crystal & functional & remark & distance to the nearest Ta atom (at the easiest hop's saddle) [Å] & height above the clean surface's outermost atom (at the easiest hop's saddle) [Å] & Bader charge (at the easiest hop's saddle) [e] & magnitude of its Hirshfeld spin moment (at the easiest hop's saddle) [μB] \\
\hline
single Ru adatom on the Ta_0.75Zr_0.25 top layer of Ta(110) & r2SCAN+rVV10 & the slab's magnetism may be an artefact; the added element's arrangement is assumed & 2.31 & 1.53 & -0.97 & 0.00 \\
adsorbed F monomer on clean θ-TaN(0001) (Ta-terminated) & rev-vdW-DF2 & - & 2.16 & 1.58 & -0.76 & 0.00 \\